Simulation summary

* La4Ni2GaGe4 in C2/m: r2SCAN absorption of a small sphere in water (400 to 700 nm) 15 μm²/μm³, absorption of a small sphere in water (700 to 1350 nm) 5.0 μm²/μm³
* Cs4Mg3F10 in Cmce: r2SCAN gap slope with pressure 144 meV/GPa, computed gap slope with log volume -5.68 eV, computed least direct gap slope with log volume -5.82 eV, hydrostatic bulk modulus 39.6 GPa
* LaCu2O4 in C2/c: r2SCAN formation energy -1.85 eV/atom
* AgZr2(PO4)3 in R-3c: r2SCAN electron density of states mass 3.9 m_e, effective density of conduction states at 300 K 1.9e+20 per cm³, distance to the next conduction band 0.00 eV, hole mass 4.6 m_e, hole density of states mass 7.6 m_e, effective density of valence states at 300 K 5.3e+20 per cm³